Simulation summary

amorphous SiO₂ bearing 1.4 free OH groups per nm², ligand transfer O* + COF2 → O-COF* + F*, which hands F to a top Si atom (originally bonded to 4 O), simulation cell with a 1.45 nm² cross-section parallel to the surface / transition-state theory on HSE06-D3(BJ)//r2SCAN+rVV10 (remark: not checked against measurements; one patch of a glass that a learned potential made; the site is in a strained three-membered ring; the surface is metastable, as it has a lower form) / log10 of the rate in s⁻¹ at which a free site reacts over the barrier with the gas at 1 Torr, 150 °C -12.1 / log10 of the rate in s⁻¹ at which a free site reacts over the barrier with the gas at 1 Torr, 250 °C -9.6 / log10 of the rate in s⁻¹ at which a free site reacts over the barrier with the gas at 1 Torr, 350 °C -7.8 / log10 k_ads→TS (s⁻¹) at 150 °C, adsorbed state as reactant -4.8 / log10 k_ads→TS (s⁻¹) at 250 °C, adsorbed state as reactant -1.7 / log10 k_ads→TS (s⁻¹) at 350 °C, adsorbed state as reactant 0.4
H-terminated Ge(110) (one H per surface Ge atom), etch step (*Ge)(*GeH)2GeH + NF2(g) → (*Ge)(*GeH)2Ge• + NHF2(g) (NF2• taking H), computational cell spanning 1.36 nm² in the surface plane / transition-state theory on rev-vdW-DF2//r2SCAN+rVV10 (remark: r2SCAN+rVV10 missed its lab check on barriers; semilocal DFT tends to lower or remove radicals' barriers) / log base 10 of the number of barrier crossings per second per open site from the gas at 25 °C and 1 Torr 3.2 / log base 10 of the number of barrier crossings per second per open site from the gas at 250 °C and 1 Torr 2.9 / log base 10 of the number of barrier crossings per second per open site from the gas at 600 °C and 1 Torr 3.0
amorphous Si₃N₄ with F and NH surface densities of 4.3 and 4.3 nm⁻², respectively, etch step H(g) → H (on the site's neighbour N), with none of the surface's bonds parted (the first reaction of H• near the Si-N back bond (to *NH) of (*N)2(*NH)SiF), near the site: one N that starts bonded to H at 1.01, Si at 1.69 and Si at 1.71 Å, 1.16 nm² cell / transition-state theory on HSE06-D3(BJ)//r2SCAN+rVV10 (remark: this method missed its lab check on barriers; another bond may react more easily; its edge-sharing tetrahedra may be unusually reactive; one patch of a glass that a learned potential made; one site of one small amorphous model; semilocal DFT tends to lower or remove radicals' barriers; the surface is metastable, as it has a lower form) / log base 10 of the number of barrier crossings per second per open site from the gas at 25 °C and 1 Torr -9.9 / log base 10 of the number of barrier crossings per second per open site from the gas at 250 °C and 1 Torr -3.6 / log base 10 of the number of barrier crossings per second per open site from the gas at 600 °C and 1 Torr -0.3